Computed values

V2HfTa2C5 (R3m), Si_C center (next to 3 Hf and 3 Ta), 1 out of 20 by r2SCAN => unit-cell edge length a 3.136 Å, unit cell dimension c 38.05 Å, average distance from the dopant site to its 6 nearest neighbors 2.410 Å, relative change in volume per atom 2.765 %
(11-20)-oriented ordered Hf0.5Zr0.5N surface (P-6m2), 6.3 Å thick layer by PBEsol => surface energy per unit area 2.77 J m⁻²
(100)-oriented La2Rh2Pd surface (P4/mbm), 3.7 Å thick layer by r²SCAN+SOC (remark: doubtful: it includes the strain energy of another functional's geometry) => surface energy per unit area 1.07 J m⁻²
Lu2TiO5 (C2/c), V_O× center (site 2 of 3), 32-atom supercell, referenced to the pure elements by HSE06 (remark: doubtful: it includes the strain energy of another functional's geometry) => formation enthalpy 6.35 eV